Calculated properties

CaFeCoC2 [No. 119], (1 0 0) slab, 5.1-Å-thick slab / MACE-MPA-0 (machine-learned potential) / surface energy γ 1.88 J/m2
ordered AlAs0.4Sb0.6 [No. 8], point defect V_Al (q = 0) (site 5 of 5), relative to the pure elements, supercell of 70 atoms / MACE-MPA-0 (machine-learned potential) / defect formation energy 1.93 eV